Calculated properties

N2 Si1 Zn1 (#166) ((0001) biaxial strain, ε = +1.6%) was studied in PET-OMAD-S (machine-learned potential), where its elastic strain energy equals 8.927 meV per atom and its average of the two in-plane principal stresses (tension taken as positive) equals 10.36 GPa.
Au1 Pd2 Sn1 (#187) was studied in MACE-MPA-0 (machine-learned potential), where its E_form equals -0.2 eV/atom.
Within r2SCAN, Al1 B2 N2 P1 (#156) ((0001) biaxial strain, ε = -3%) is found to have an elastic strain energy of 27.91 meV per atom and an average of the two in-plane principal stresses (tension taken as positive) of -16.11 GPa.
cubic InP (#216) (ε = +2.4% along [110], all other strain components zero) was studied in PBE (remark: doubtful: the gap is so narrow that the bands may be inverted), where its average electron effective mass equals 0.03 m0. In the lab, unstrained InP (F-43m) shows an electron mass of 0.08 m_e (300 K).